Computed values

NiZr2O5 (space group Cmcm) by r2SCAN+U → net magnetic moment 0.00 μB per atom
SnMo3SiN5 (space group P-3) by r2SCAN+rVV10 → volume 11.7 Å³ per atom
Co5Ge2 (space group C2/m) by r2SCAN → largest atomic moment 1.86 μB, magnetisation 1.12 T, size of the spin polarisation at Fermi level 60 %, lead of parallel spins over the best other order 46.2 meV per magnetic atom
TlCa3N3 (space group P4/mmm) by r2SCAN → bulk modulus 79 GPa
GaGeO<sub>3</sub> (space group P-31m, no. 162) by r2SCAN → formation energy -1.82 eV per atom
RuNiZnO<sub>4</sub> (space group Imma, no. 74), double counting: following, bands: pbesol, kelvin: 600 by PBEsol+DMFT at 600 K → magnetic ions' share of the states at the poorer edge of that gap 79 %
Cu3P2 (space group P-3m1) by the learned potential PET-MAD, at its own relaxed structure and not DFT's → volume in a learned potential, at its own relaxed structure 14.47 Å³ per atom, formation energy in a learned potential, at its own relaxed structures -0.044 eV per atom, energy above rivals in a learned potential, at its own relaxed structures 69 meV per atom
AuLiTe(100) (space group F-43m, no. 216) by r2SCAN+rVV10 → surface energy 0.47 J/m²
Pt<sub>2</sub>VSb<sub>3</sub> (space group R-3, no. 148) by r2SCAN+rVV10 → volume 22.5 Å³ per atom
KFeO2 (space group Pbca), (011) surface by r2SCAN → surface energy 0.92 J/m²
Cs<sub>2</sub>Te (space group I-42d, no. 122) by r2SCAN+rVV10 → shear modulus 4 GPa, Young's modulus 11 GPa
GaFe<sub>3</sub>O<sub>6</sub> (space group Pna2<sub>1</sub>, no. 33) by r2SCAN+U → shear modulus 68 GPa, Young's modulus 182 GPa